DFT results

With ωB97X-D3(BJ), we obtain for an intermediate of the gas-phase addition MoOCl3 + BCl3 → Mo(BCl2O)Cl4 (doublet, with both the old and the new bonds) an entropy relative to the separated reactants at 298 K and 1 bar of -178.0 J/(mol K), a Hirshfeld charge of the first reactant fragment of 0.16 e and a total spin population on the atoms of the first reactant of 0.98.
With ωB97X-D3(BJ), we obtain for the pre-reaction complex for the gas-phase abstraction reaction RhH(CO)4 + H → Rh(CO)4 + H2 (S = 1/2) an entropy relative to the separated reactants at 298 K and 1 bar of -42.6 J/(mol K).
Calculations on the encounter complex in the gas-phase protolytic reaction of Ti(CH3)Cl3 with HCOOH yielding Ti(HCOO)Cl3 and CH4 (spin-zero state) with ωB97X-D3(BJ) yield an entropy relative to the separated reactants at 298 K and 1 bar of -155.5 J/(mol K), an additional inter-reactant Cl–H bond distance of 2.06 Å, a Mayer bond order for the additional inter-reactant Cl-H bond of 0.16 and a Hirshfeld charge of the first reactant fragment of -0.17 e.
Calculations on the reactant complex of the gas-phase abstraction Pt(CH3)2(cod) + F → Pt(CH2)(CH3)(cod) + HF (doublet; cod: 1,5-cyclooctadiene) with ωB97X-D3(BJ) yield an entropy relative to the separated reactants at 298 K and 1 bar of -120.5 J/(mol K), an additional inter-reactant Pt–F bond distance of 2.00 Å, a Mayer bond order for the additional inter-reactant Pt-F bond of 0.66, a Hirshfeld charge of the first reactant fragment of 0.39 e and a total spin population on the atoms of the first reactant of 0.94.
Calculations on the reactant complex (RC) for the ligand-exchange reaction ReCl5 + SiH2I2 → ReCl4I + SiH2ClI in the gas phase (S = 1) with ωB97X-D3(BJ) (ωB97X-V for some structures) yield an entropy relative to the separated reactants at 298 K and 1 bar of -155.2 J/(mol K).
With ωB97X-D3(BJ), we obtain for the reactant complex of the gas-phase oxidative addition Rh(C2H4)(acac) + H2S → RhH(C2H4)(acac)(SH) (singlet; acac: acetylacetonate) an entropy relative to the separated reactants at 298 K and 1 bar of -150.7 J/(mol K) and a Hirshfeld charge of the first reactant fragment of -0.19 e.
With ωB97X-D3(BJ), we obtain for the product complex of the gas-phase abstraction Mo((CH3)3CN)2Cl2 + H → Mo((CH3)3CN)2Cl + HCl (S = 1/2) an entropy relative to the separated reactants at 298 K and 1 bar of -78.1 J/(mol K), a Hirshfeld charge of the first reactant fragment of -0.13 e and a total spin population on the atoms of the first reactant of 0.99.
Calculations on the complex of the products W(N(CH3)2)Cl5 and Al(N(CH3)2)2Cl formed in the gas-phase ligand exchange of WCl6 with Al(N(CH3)2)3 (spin-zero state) with ωB97X-D3(BJ) yield an entropy relative to the separated reactants at 298 K and 1 bar of -147.7 J/(mol K), an additional inter-reactant Cl–Al bond distance of 2.46 Å, a Mayer bond order for the additional inter-reactant Cl-Al bond of 0.43 and a Hirshfeld charge of the first reactant fragment of -0.15 e.
Calculations on the reactant-complex minimum on the gas-phase potential energy surface for the silylation MoCl4 + Si2Cl6 → Mo(SiCl3)Cl3 + SiCl4 (S = 1) with ωB97X-D3(BJ) yield an entropy relative to the separated reactants at 298 K and 1 bar of -159.2 J/(mol K), an additional inter-reactant Mo–Cl bond distance of 2.80 Å, a Mayer bond order for the additional inter-reactant Mo-Cl bond of 0.28, a Hirshfeld charge of the first reactant fragment of -0.13 e and a total spin population on the atoms of the first reactant of 1.98.
With ωB97X-D3(BJ), we obtain for the encounter complex in the gas-phase protolytic reaction of Hf(OH)F3 with H2O yielding Hf(OH)2F2 and HF (spin-zero state) an entropy relative to the separated reactants at 298 K and 1 bar of -131.7 J/(mol K) and a Hirshfeld charge of the first reactant fragment of -0.22 e.
Calculations on the reactant complex of the gas-phase protolysis Ru(NH2)Cl3 + NH3 → Ru(NH2)2Cl2 + HCl (singlet) with ωB97X-D3(BJ) yield an entropy relative to the separated reactants at 298 K and 1 bar of -156.0 J/(mol K) and a Hirshfeld charge of the first reactant fragment of -0.23 e.
With ωB97X-D3(BJ) (ωB97X-V for some structures), we obtain for the encounter complex in the gas-phase protolytic reaction of RuOF4 with H2O2 yielding RuO(OOH)F3 and HF (spin-zero state) an entropy relative to the separated reactants at 298 K and 1 bar of -150.3 J/(mol K).